- orthorhombic Y3Mg2RuIr2Zn (space group Amm2), Mössbauer hyperfine parameters of 99Ru: DFT (r2SCAN) Ru Mössbauer isomer shift with respect to ruthenium metal -0.14 mm/s, Ru Mössbauer quadrupole coupling constant e²qQ 0.28 mm/s, Vzz(Ru) 3.66 ×10²¹ V/m², EFG asymmetry parameter η at the Ru site 0.61
- trigonal PdRuF6 (space group P-31c), Mössbauer hyperfine parameters of 99Ru: DFT (r2SCAN) Ru Mössbauer isomer shift with respect to ruthenium metal -0.34 mm/s, Ru Mössbauer quadrupole coupling constant e²qQ 1.49 mm/s, Vzz(Ru) 19.2 ×10²¹ V/m², EFG asymmetry parameter η at the Ru site 0.70
- trigonal BiRu2O6 (space group P-31m), Mössbauer hyperfine parameters of 99Ru: DFT (r2SCAN) Ru Mössbauer isomer shift with respect to ruthenium metal -0.15 mm/s, Ru Mössbauer quadrupole coupling constant e²qQ 0.20 mm/s, Vzz(Ru) 2.61 ×10²¹ V/m², EFG asymmetry parameter η at the Ru site 0.00
- monoclinic V2RuGe (space group P21/m), Mössbauer hyperfine parameters of 99Ru: DFT (r2SCAN) Ru Mössbauer isomer shift with respect to ruthenium metal -0.26 mm/s, Ru Mössbauer quadrupole coupling constant e²qQ -0.44 mm/s, Vzz(Ru) -5.64 ×10²¹ V/m², EFG asymmetry parameter η at the Ru site 0.69
- monoclinic C8H7ClO2Ru (space group P21/c), Mössbauer hyperfine parameters of 99Ru: r²SCAN+rVV10 Ru Mössbauer isomer shift with respect to ruthenium metal -0.26 mm/s, Ru Mössbauer quadrupole coupling constant e²qQ 0.82 mm/s, Vzz(Ru) 10.6 ×10²¹ V/m², EFG asymmetry parameter η at the Ru site 0.74
- tetragonal RuSn4 (space group I4/mmm), Mössbauer hyperfine parameters of 99Ru: DFT (r2SCAN) Ru Mössbauer isomer shift with respect to ruthenium metal -0.56 mm/s, Ru Mössbauer quadrupole coupling constant e²qQ 0.28 mm/s, Vzz(Ru) 3.66 ×10²¹ V/m², EFG asymmetry parameter η at the Ru site 0.00
- orthorhombic MgRuPtSn (space group Pmmm), Mössbauer hyperfine parameters of 99Ru: DFT (r2SCAN) Ru Mössbauer isomer shift with respect to ruthenium metal -0.76 mm/s, Ru Mössbauer quadrupole coupling constant e²qQ 0.36 mm/s, Vzz(Ru) 4.69 ×10²¹ V/m², EFG asymmetry parameter η at the Ru site 0.74
- Zr6RuAl2 (space group P-62m), 99Ru Mössbauer spectrum: DFT (r2SCAN) Ru Mössbauer isomer shift with respect to ruthenium metal 0.20 mm/s, Ru Mössbauer quadrupole coupling constant e²qQ 1.12 mm/s, Vzz(Ru) 14.4 ×10²¹ V/m², EFG asymmetry parameter η at the Ru site 0.00
- La8RuAu5 (space group I-4), 99Ru Mössbauer spectrum: DFT (r2SCAN) Ru Mössbauer isomer shift with respect to ruthenium metal 0.26 mm/s, Ru Mössbauer quadrupole coupling constant e²qQ -1.53 mm/s, Vzz(Ru) -19.8 ×10²¹ V/m², EFG asymmetry parameter η at the Ru site 0.00
- orthorhombic WRu2Ir (space group Cmcm), Mössbauer hyperfine parameters of 99Ru: DFT (r2SCAN) Ru Mössbauer isomer shift with respect to ruthenium metal -0.02 mm/s, Ru Mössbauer quadrupole coupling constant e²qQ -0.32 mm/s, Vzz(Ru) -4.11 ×10²¹ V/m², EFG asymmetry parameter η at the Ru site 0.03
- SmRu3B2 (space group P6/mmm), 99Ru Mössbauer spectrum: DFT (r2SCAN) Ru Mössbauer isomer shift with respect to ruthenium metal -0.18 mm/s, Ru Mössbauer quadrupole coupling constant e²qQ -0.51 mm/s, Vzz(Ru) -6.58 ×10²¹ V/m², EFG asymmetry parameter η at the Ru site 0.89
- Heusler Ru2NbGa (space group Fm-3m), Mössbauer hyperfine parameters of 99Ru: DFT (r2SCAN) Ru Mössbauer isomer shift with respect to ruthenium metal -0.38 mm/s, Ru Mössbauer quadrupole coupling constant e²qQ 0.00 mm/s
- orthorhombic Sc3RuC3 (space group Cmcm), Mössbauer hyperfine parameters of 99Ru: DFT (r2SCAN) Ru Mössbauer isomer shift with respect to ruthenium metal 0.31 mm/s, Ru Mössbauer quadrupole coupling constant e²qQ -0.89 mm/s, Vzz(Ru) -11.5 ×10²¹ V/m², EFG asymmetry parameter η at the Ru site 0.13
- tetragonal Hf2NiRuSb2 (space group I-42d), Mössbauer hyperfine parameters of 99Ru: DFT (r2SCAN) Ru Mössbauer isomer shift with respect to ruthenium metal -0.30 mm/s, Ru Mössbauer quadrupole coupling constant e²qQ 0.03 mm/s, Vzz(Ru) 0.36 ×10²¹ V/m², EFG asymmetry parameter η at the Ru site 0.00
- tetragonal La2FeRuSi2 (space group P-4m2), Mössbauer hyperfine parameters of 99Ru: DFT (r2SCAN) Ru Mössbauer isomer shift with respect to ruthenium metal -0.16 mm/s, Ru Mössbauer quadrupole coupling constant e²qQ 0.32 mm/s, Vzz(Ru) 4.08 ×10²¹ V/m², EFG asymmetry parameter η at the Ru site 0.00
- orthorhombic ScTa2Ru (space group Immm), Mössbauer hyperfine parameters of 99Ru: DFT (r2SCAN) Ru Mössbauer isomer shift with respect to ruthenium metal -0.01 mm/s, Ru Mössbauer quadrupole coupling constant e²qQ -0.36 mm/s, Vzz(Ru) -4.61 ×10²¹ V/m², EFG asymmetry parameter η at the Ru site 0.61
- triclinic Y13Ru2 (space group P-1), Mössbauer hyperfine parameters of 99Ru: DFT (r2SCAN) Ru Mössbauer isomer shift with respect to ruthenium metal 0.36 mm/s, Ru Mössbauer quadrupole coupling constant e²qQ -0.10 mm/s, Vzz(Ru) -1.27 ×10²¹ V/m², EFG asymmetry parameter η at the Ru site 0.79
- tetragonal ZrCoRu2B (space group P4/mmm), Mössbauer hyperfine parameters of 99Ru: DFT (r2SCAN) Ru Mössbauer isomer shift with respect to ruthenium metal -0.18 mm/s, Ru Mössbauer quadrupole coupling constant e²qQ -0.68 mm/s, Vzz(Ru) -8.79 ×10²¹ V/m², EFG asymmetry parameter η at the Ru site 0.84
- tetragonal Y4RuIn3 (space group P4/mmm), Mössbauer hyperfine parameters of 99Ru: DFT (r2SCAN) Ru Mössbauer isomer shift with respect to ruthenium metal -0.15 mm/s, Ru Mössbauer quadrupole coupling constant e²qQ 0.29 mm/s, Vzz(Ru) 3.71 ×10²¹ V/m², EFG asymmetry parameter η at the Ru site 0.00
- monoclinic LuRuO4 (space group P21/c), Mössbauer hyperfine parameters of 99Ru: DFT (r2SCAN) Ru Mössbauer isomer shift with respect to ruthenium metal 0.05 mm/s, Ru Mössbauer quadrupole coupling constant e²qQ 0.21 mm/s, Vzz(Ru) 2.68 ×10²¹ V/m², EFG asymmetry parameter η at the Ru site 0.53
- Ta2RuRh (space group C2/m), 99Ru Mössbauer spectrum: DFT (r2SCAN) Ru Mössbauer isomer shift with respect to ruthenium metal 0.03 mm/s, Ru Mössbauer quadrupole coupling constant e²qQ -0.24 mm/s, Vzz(Ru) -3.12 ×10²¹ V/m², EFG asymmetry parameter η at the Ru site 0.87
- tetragonal MgRuAl (space group I4mm), Mössbauer hyperfine parameters of 99Ru: DFT (r2SCAN) Ru Mössbauer isomer shift with respect to ruthenium metal -0.43 mm/s, Ru Mössbauer quadrupole coupling constant e²qQ 0.43 mm/s, Vzz(Ru) 5.54 ×10²¹ V/m², EFG asymmetry parameter η at the Ru site 0.00
- monoclinic Sr6Ga2RuO12 (space group C2/m), Mössbauer hyperfine parameters of 99Ru: DFT (r2SCAN) Ru Mössbauer isomer shift with respect to ruthenium metal 0.25 mm/s, Ru Mössbauer quadrupole coupling constant e²qQ -0.89 mm/s, Vzz(Ru) -11.5 ×10²¹ V/m², EFG asymmetry parameter η at the Ru site 0.50
- Y2RuGe2 (space group C2/m), 99Ru Mössbauer spectrum: DFT (r2SCAN) Ru Mössbauer isomer shift with respect to ruthenium metal -0.41 mm/s, Ru Mössbauer quadrupole coupling constant e²qQ 0.41 mm/s, Vzz(Ru) 5.27 ×10²¹ V/m², EFG asymmetry parameter η at the Ru site 0.82
- Sr2RuGa3 (space group P63/mmc), 99Ru Mössbauer spectrum: DFT (r2SCAN) Ru Mössbauer isomer shift with respect to ruthenium metal -0.39 mm/s, Ru Mössbauer quadrupole coupling constant e²qQ -0.49 mm/s, Vzz(Ru) -6.29 ×10²¹ V/m², EFG asymmetry parameter η at the Ru site 0.00
- tetragonal K2BaRuO4 (space group I-4m2), Mössbauer hyperfine parameters of 99Ru: DFT (r2SCAN) Ru Mössbauer isomer shift with respect to ruthenium metal 0.42 mm/s, Ru Mössbauer quadrupole coupling constant e²qQ 0.10 mm/s, Vzz(Ru) 1.23 ×10²¹ V/m², EFG asymmetry parameter η at the Ru site 0.00
- PaRuZn2 (space group P21/m), 99Ru Mössbauer spectrum: DFT (r2SCAN) Ru Mössbauer isomer shift with respect to ruthenium metal -0.16 mm/s, Ru Mössbauer quadrupole coupling constant e²qQ 2.07 mm/s, Vzz(Ru) 26.7 ×10²¹ V/m², EFG asymmetry parameter η at the Ru site 0.22
- Ca4Ni2RuC5 (space group C2/m), 99Ru Mössbauer spectrum: DFT (r2SCAN) Ru Mössbauer isomer shift with respect to ruthenium metal -0.11 mm/s, Ru Mössbauer quadrupole coupling constant e²qQ -1.53 mm/s, Vzz(Ru) -19.8 ×10²¹ V/m², EFG asymmetry parameter η at the Ru site 0.92
- cubic La3RuBr3 (space group I4132), Mössbauer hyperfine parameters of 99Ru: r²SCAN+rVV10 Ru Mössbauer isomer shift with respect to ruthenium metal 0.59 mm/s, Ru Mössbauer quadrupole coupling constant e²qQ -0.54 mm/s, Vzz(Ru) -6.99 ×10²¹ V/m², EFG asymmetry parameter η at the Ru site 0.00
- monoclinic FrRu(SO4)2 (space group C2/m), Mössbauer hyperfine parameters of 99Ru: DFT (r2SCAN) Ru Mössbauer isomer shift with respect to ruthenium metal -0.73 mm/s, Ru Mössbauer quadrupole coupling constant e²qQ -1.30 mm/s, Vzz(Ru) -16.7 ×10²¹ V/m², EFG asymmetry parameter η at the Ru site 0.62
- monoclinic RbRu(SO4)2 (space group C2/m), Mössbauer hyperfine parameters of 99Ru: DFT (r2SCAN) Ru Mössbauer isomer shift with respect to ruthenium metal -0.72 mm/s, Ru Mössbauer quadrupole coupling constant e²qQ -1.28 mm/s, Vzz(Ru) -16.5 ×10²¹ V/m², EFG asymmetry parameter η at the Ru site 0.66
- cubic VCrMnRu (space group F-43m), Mössbauer hyperfine parameters of 99Ru: DFT (r2SCAN) Ru Mössbauer isomer shift with respect to ruthenium metal 0.02 mm/s, Ru Mössbauer quadrupole coupling constant e²qQ 0.00 mm/s